Calculated properties

We ran PBEsol on r2SCAN geometries on a Ge dopant on a Nb site (GeNb) in NbSi2 (niobium disilicide) (P6222, hexagonal) (remark: not checked against measurements) and found that its defect formation energy of dissolved Ge, chemical potentials fixed by bulk Ge and bulk Nb is 4.69 eV.